Calculated properties

Within Boltzmann equation in PBEsol, Ca3As2O6 (P21/c) (temperature: 300) is found to have a mean lattice thermal conductivity at 300 K by the Boltzmann equation in PBEsol of 1.24 W/(m K), a lattice thermal conductivity in its worst direction at 300 K by the Boltzmann equation in PBEsol of 1.12 W/(m K), a ratio of the best direction's lattice thermal conductivity to the worst's at 300 K by the Boltzmann equation in PBEsol of 1.27, a mean width of the phonons, as a share of their frequency, at 300 K by the Boltzmann equation in PBEsol of 4.53 % and a share of the lattice thermal conductivity that is tunnelling between modes at 300 K by the Boltzmann equation in PBEsol of 41.07 %.
Within r²SCAN, the titanium aluminum boride TiAl2B6 (P6/mmm, hexagonal) is found to have a volume of 8.5 Å³/atom.
S6As4O6 (R-3m, rhombohedral) was studied in G0W0 from r2SCAN, where its calculated excess of the least direct gap over the band gap by G0W0, before the exciton equals 0.09 eV.
Li2GaNb3O10 (I-4m2) was studied in GGA-PBEsol, where its calculated band gap equals 0.00 eV.